Cu3PtGa4 [P4/mmm]
functional: GGA-PBEsol
remark: doubtful
DOS within ~0.2 eV of E_F: 0.334 states/eV per atom

MgTiPt6 [P4/mmm, No. 123]
functional: HSE
bulk modulus B_0: 233 GPa

NaHg2GaTe4 [I-42m]
functional: r²SCAN
density: 5.977 g/cm³
mean distance to the closest neighbouring atom: 2.734 Å
length of lattice vector a: 6.784 Å
c-axis lattice parameter: 12.12 Å
mean distance d_avg of the 4 nearest atoms from the Na site: 3.015 Å

Na2TaBiO6 [R3, No. 146]
functional: r²SCAN
V/N: 12.4 Å³ per atom

NbAl2 [P6/mmm, No. 191]
functional: LDA
DOS within ~0.2 eV of E_F: 0.580 states/eV per atom
average Fermi velocity: 4.321 10⁵ m/s

K2CoO2F [P-3m1]
functional: PET-OMat-S (machine-learned potential)
isotropic shear modulus μ (Hill approximation): 46.07 GPa
Young's modulus E in the Hill approximation: 110.6 GPa
single-crystal elastic constant C11: 114.1 GPa
single-crystal elastic constant C12: 24.49 GPa
single-crystal elastic constant C13: 29.90 GPa
single-crystal elastic constant C33: 167.3 GPa

GaAl4P2As3 [I-4m2, No. 119], -0.75% uniaxial strain along [110]
functional: PET-OMat-S (machine-learned potential)
V/N: 22.4 Å³ per atom

CsCl-type InLa [Pm-3m]
functional: GGA-PBEsol
single-crystal elastic constant C44: 41.00 GPa
polycrystalline Poisson's ratio ν (Hill average): 0.321